According to r2SCAN meta-GGA, orthorhombic Zr$_{2}$RhZn in Amm2, No. 38 has a volume-normalised absorption cross-section of a small spherical particle in water over 400–700 nm of 15 μm²/μm³ and a volume-normalised absorption cross-section of a small spherical particle in water over 700–1350 nm of 4.3 μm²/μm³.

At the r2SCAN meta-GGA level, orthorhombic La$_{2}$NiIrZn$_{4}$ in Amm2, No. 38 shows a volume-normalised absorption cross-section of a small spherical particle in water over 400–700 nm of 15 μm²/μm³ and a volume-normalised absorption cross-section of a small spherical particle in water over 700–1350 nm of 5.9 μm²/μm³.

At the r2SCAN meta-GGA level, hexagonal Zr$_{5}$Sn$_{3}$Se in P6$_{3}$/mcm, No. 193 shows a volume-normalised absorption cross-section of a small spherical particle in water over 400–700 nm of 13 μm²/μm³ and a volume-normalised absorption cross-section of a small spherical particle in water over 700–1350 nm of 5.6 μm²/μm³.

According to r2SCAN meta-GGA, monoclinic Sc$_{2}$RhGe in P2$_{1}$/m, No. 11 has a volume-normalised absorption cross-section of a small spherical particle in water over 400–700 nm of 15 μm²/μm³ and a volume-normalised absorption cross-section of a small spherical particle in water over 700–1350 nm of 4.6 μm²/μm³.